ωB97M(2)//PBE0-D3(BJ) predicts that the gas-phase reaction Br2 → 2 Br (remark: not checked against measurements) has a reaction enthalpy at 298 K of 183.0 kJ/mol.
r²SCAN gives Cl substituting for Si at the coincidence interface of Si-terminated CoSi2(111) with N-terminated wurtzite AlN(000-1) (solute on an Si site 1.5 Å from the interface, one per 1.10 nm², 9:13 cell match, 13.9° rotation, AlN strain 0.7% and 0.7%) (remark: not checked against measurements; an idealized interface, with no sites tried inside the AlN; may not be fully relaxed) a segregation energy from a substitutional site in bulk CoSi2 (negative if bound) of -2.00 eV.